DFT results

YIn7N8 in Cm | r2SCAN | density 6.56 g/cm³ | energy above competing phases 41 meV/atom | cohesive energy 3.99 eV/atom
barium aluminum arsenide (Ba$_{3}$AlAs$_{3}$) in #64 | r2SCAN | density 4.78 g/cm³ | energy above competing phases -46 meV/atom | cohesive energy 3.90 eV/atom; vs lab value: density 4.87 g/cm³ (orthorhombic, 200 K, from X-ray cell)
Ca16Zr15TiO48 in P-1 | r2SCAN0 | density 4.65 g/cm³ | energy above competing phases 4 meV/atom
Zn15PtO16 in Cm | r2SCANh | density 6.26 g/cm³ | energy above competing phases 94 meV/atom
Cu3Au-type Pt$_{3}$Cd | r2SCAN | density 18.05 g/cm³ | energy above competing phases -8 meV/atom | cohesive energy 4.77 eV/atom | states at Fermi level 0.99 per eV per atom
CaCd15Zn16Se32 in I-4m2 | HSEsol | density 5.46 g/cm³ | energy above competing phases 28 meV/atom
scandium tin oxide (Sc$_{3}$SnO) in #221 | r2SCAN+rVV10 | density 5.19 g/cm³ | energy above competing phases 66 meV/atom | cohesive energy 5.45 eV/atom | states at Fermi level 1.01 per eV per atom
KLaSiS4 in P21 | r2SCAN | density 3.02 g/cm³ | energy above competing phases -48 meV/atom | cohesive energy 4.73 eV/atom; vs lab value: KLaSiS4 (monoclinic): density 3.127 g/cm³ (single crystal, from X-ray cell)
palladium gold arsenide (Pd$_{6}$Au$_{5}$As) in #99 | r2SCAN | density 14.66 g/cm³ | energy above competing phases 71 meV/atom | cohesive energy 3.84 eV/atom | states at Fermi level 0.46 per eV per atom
Na$_{2}$CN$_{2}$ in #12 | r2SCAN | density 2.24 g/cm³ | energy above competing phases -161 meV/atom | cohesive energy 4.45 eV/atom
MgZn4S5 in P3m1 | r2SCAN | density 3.67 g/cm³ | energy above competing phases 18 meV/atom | cohesive energy 3.34 eV/atom
zinc blende HgTe | r2SCANh | density 7.75 g/cm³ | energy above competing phases -234 meV/atom; vs lab value: density 8.04 g/cm³ (coloradoite)
Sr3Cu8Sn4 in P63mc | r2SCAN | density 7.03 g/cm³ | energy above competing phases 54 meV/atom | cohesive energy 3.59 eV/atom | states at Fermi level 0.36 per eV per atom
copper zirconium selenide (Cu$_{2}$ZrSe$_{3}$) in #12 | r2SCAN | density 5.93 g/cm³ | energy above competing phases -20 meV/atom | cohesive energy 4.40 eV/atom
Ca8NiPt7F48 in R-3 | r2SCAN0 | density 4.73 g/cm³ | energy above competing phases 2 meV/atom
barium rhodium tin oxide (Ba$_{24}$RhSn$_{7}$O$_{40}$) in #82 | r2SCAN | density 5.90 g/cm³ | cohesive energy 5.14 eV/atom